Computed values

Calculations on an O atom (of a hydroxyl; neighbours Ga at 1.92 Å (which has 4 O), Zn at 1.96 Å (4 O), Zn at 2.39 Å (5 O); H at 0.974 Å; 0.97 Å from the defect) at interstitial H (charge +1; as a hydroxyl; nearest metals Zn at 2.3 Å, Ga at 2.4 Å, Zn at 2.8 Å, Zn at 2.9 Å and Zn at 3.1 Å) in low-density a-InGaZnO4 (ρ = 5.53 g/cm³) (broadened by 1 eV, energy scale aligned to the experimental peak of ZnO) with r²SCAN with a full core hole (remark: such values missed their lab check; a learned potential made the glass) yield a photon energy at which the O K-edge absorption cross section first reaches 0.25 Mb of 534.16 eV, an O K-edge XAS centroid (528–548 eV) of 539.50 eV, an O K-edge XAS peak position (1st of 2 peaks) of 536.2 eV and an energy of the 2nd of 2 peaks in the O K-edge XANES of 539.5 eV. With r²SCAN-D4/SMD//B3LYP-D4 with 12 explicit outer waters, we obtain for the ligand substitution [Al(HO2)(H2O)5]²⁺ + HO2⁻ ⇄ [Al(HO2)2(H2O)4]⁺ + H2O in aqueous medium (ligand, in any protonation state: peroxide) (remark: the same calculation in ωB97M-V/SMD missed its lab check; the method's mean absolute error on like measurements is 1.9 log units) a decadic logarithm of the complexation constant at 25 °C of 1.7. Calculations on the reaction Zn(Me-amd)* → Zn* + Me-amd* on Ni(111) (Me-amd: N,N'-dimethylacetamidinate) with harmonic transition-state theory on RPBE//rev-vdW-DF2 yield a log10 of the forward rate coefficient in s⁻¹ at 200 °C of 2.5, a log10 of the forward rate coefficient in s⁻¹ at 300 °C of 4.0, a log10 of the forward rate coefficient in s⁻¹ at 400 °C of 5.2 and a log10 of the reverse reaction rate per site in s⁻¹ at unit coverages and 300 °C of 4.0. With RPBE on rev-vdW-DF2 geometries, we obtain for one Zr atom on free-standing monolayer 1H-NbS2 with one S vacancy in the upper face (remark: the same calculation in r2SCAN+rVV10 missed its lab check) a binding energy at the most stable site, relative to the free atom (positive = bound) of 6.59 eV, an energy at the top of the pass-through barrier, relative to the atom far from the sheet of -4.71 eV, an energy of the most strongly bound site measured from the adatom state on the pristine sheet of 0.52 eV and a ΔE_TS for passing through the sheet (ref. adatom on pristine sheet) of 2.40 eV. Calculations on cleavage of hydrogen from surface-bound SiHCl3, with SiCl3 and H both staying adsorbed, on Mo5Si3(110) terminated by silicon with r²SCAN+rVV10//rev-vdW-DF2 (remark: the same calculation in rev-vdW-DF2 missed its lab check; the saddle is mainly another motion than the bond's breaking) yield a forward barrier E_a,fwd, referenced to the adsorbed reactant of 0.06 eV and an apparent activation barrier, referenced to the gas-phase reactant of -0.34 eV. With rev-vdW-DF2, we obtain for the elementary step Rh(CH3CH(CH2)CH3)* ⟶ Rh* + CH3CH(CH2)CH3* on Al/Rh-terminated RhAl(110) (remark: this method puts whole depositions too far uphill) a reaction energy at infinite separation of the adsorbed species of 0.44 eV. Calculations on N on As's site at the intrinsic stacking fault on (111) in GaAs (F-43m) (charge 0, relative to its site in the bulk) with HSE06 on r²SCAN geometries (VASP) (remark: not checked against measurements) yield a site energy E_site in hexagonal (ABA) stacking at a distance of 0.4 Å from the central plane of the fault in the anion-face direction of 0.018 eV, an E_seg (hexagonal stacking, 2.9 Å from the fault midplane toward the cation face) of 0.016 eV and an E_site (cubic stacking, 3.7 Å from the fault midplane toward the anion face) of 0.009 eV. With rev-vdW-DF2, we obtain for CH2CH(a) → CH2(a) + CH(a), Al3Sc(111), Al/Sc termination (remark: this method missed its lab check) a forward barrier E_a,fwd, referenced to the adsorbed reactant of 0.97 eV.